Simulation summary

* amorphous form of InGaZnO₄, O atom (bonded to 1 In, 2 Ga and 1 Zn at 1.97 to 2.20 Å), undefected host, quenched structure no. 3: LAK on r2SCAN geometries (remark: such values missed their lab check; a learned potential made the glass) ¹⁷O quadrupole coupling constant (C_Q) 1.80 MHz